DFT results

| crystal | space group | system | theory | average distance from In to its 12 nearest neighbors [Å] |
|---|---|---|---|---|
| Cu6TiIn | Pmm2 | superlattice, 1/1 stacking | DFT (r2SCAN) | 2.688 |
| ordered Al0.5In0.5B2 | Pmmm | superlattice, 1/1 stacking | DFT-PBEsol | 2.561 |